First-principles data

Mg3HgO4 in P4/nmm
functional: SevenNet-0 (machine-learned potential)
remark: without LO-TO splitting
highest Γ-point phonon frequency: 586 1/cm

Au₅Ta in C2/m, #12, +3% biaxial strain in the (001) plane, other dimensions held
functional: DFT (PBEsol)
remark: without LO-TO splitting
highest Γ-point phonon frequency: 142 1/cm

ordered LiGa₀.₅Al₀.₅O₂ in I4̄, #82
functional: MACE-MPA-0 (machine-learned potential)
remark: without LO-TO splitting
highest Γ-point phonon frequency: 696 1/cm

PbAuLa in P6₃mc, #186
functional: HSE06 hybrid DFT
remark: without LO-TO splitting
highest Γ-point phonon frequency: 141 1/cm